| Compound | Space group | Case | Functional | Result |
|---|---|---|---|---|
| Cs₂FeO(AsO₄) | Ama2, orthorhombic | - | r2SCAN+U | E_f -1.83 eV/atom |
| Ba₃BiAs | R3̄, rhombohedral | - | HSE | calculated direct band gap 1.15 eV |
| Ca₃AsHCl₂ | P4/mmm, tetragonal | - | r2SCAN+rVV10 | ρ 2.46 g/cm3; formation energy ΔEcp relative to the most competing phases 124 meV per atom; cohesive energy 3.87 eV/atom |
| Sr3CrO5 | P4/mmm | - | r2SCAN+U | maximum magnetic moment on an individual atom 1.61 Bohr magnetons; magnetisation μ0M 0.00 T; min(E_non-FM) − EFM -29 meV per magnetic atom |
| K₃OCl | R3̄, rhombohedral | - | HSE | calculated direct band gap 2.43 eV |
| Li₂NdPb₆ | F4̄3m, cubic | - | r²SCAN | ρ 9.16 g/cm3; formation energy ΔEcp relative to the most competing phases 126 meV per atom; density of states at the Fermi level 0.42 per eV per atom |
| CsRb₂Au₃Bi₂ | R3̄m, rhombohedral | temperature: 300, doping: 20 | a constant relaxation time in r2SCAN with spin-orbit coupling | n-type Seebeck coefficient S (CRTA, n = 10²⁰ cm⁻³, T = 300 K) -68 μV K⁻¹; Seebeck coefficient at 300 K and a hole concentration of 10²⁰ cm⁻³ in the constant relaxation time approximation 221 μV K⁻¹ |
| La₂MgMnO₆ | P2₁/c, monoclinic | - | r2SCAN+U | ρ 6.43 g/cm3 |